Computed values

According to HISS, an atomically thin sheet of ZrS2Br2 has an ionization potential of 7.20 eV. According to DFT-LDA, the InGa2PSb2 (010) surface in Cm (thickness t = 8.5 Å) has an ionization potential of 4.82 eV. According to DFT (PBEsol), the KZnSb (11-20) surface in P-6m2 (thickness t = 11.2 Å) has an ionization potential of 3.70 eV. According to DFT (PBEsol), the yttrium disulfide (010) surface in C2/m (thickness t = 8.5 Å) has an ionization potential of 5.03 eV. According to PBEsol+D3(BJ), the InAlTe3 (001) surface in P2_1/c (thickness t = 11.1 Å) has an ionization potential of 5.07 eV. According to TASK, the (111) surface of lithium hexahydridoplatinate(IV) in Fm-3m (thickness t = 3.8 Å) has an ionization potential of 6.67 eV. At the HISS level, the GaAlAsSb (010) surface in Pmm2 (thickness t = 14.6 Å) shows an ionization potential of 5.31 eV. At the DFT (PBEsol) level, the Sr2AuN (11-20) surface in R-3m (thickness t = 7.6 Å) shows an ionization potential of 2.70 eV. According to rVV10, an atomically thin sheet of YInI6 in C2 (2-layer) has an ionization potential of 6.41 eV. At the r²SCAN+D3(BJ)-ATM level, an atomically thin sheet of ThOI2 in R3m (1L) shows an ionization potential of 6.08 eV. According to HSE06 hybrid DFT, the MgPbSSe (11-20) surface in P-6m2 (thickness t = 6.0 Å) has an ionization potential of 5.27 eV. At the vdW-DF2 level, the (100) surface of Ca2Pb in Pnma (18.4 Å film) shows an ionization potential of 3.04 eV. At the DFT (PBEsol) level, a (110) slab of BaPdS2 (with a thickness of about 11 Å) shows an ionization potential of 3.37 eV. At the HSE06 hybrid DFT level, an atomically thin sheet of ZrTiSe4 shows an ionization potential of 5.80 eV. At the r2SCAN meta-GGA level, the CsHg2GaTe4 (001) surface in I222 (thickness t = 4.7 Å) shows an ionization potential of 5.39 eV. At the HISS level, the famatinite-type InGa3N4 (100) surface (thickness t = 11.6 Å) shows an ionization potential of 5.03 eV.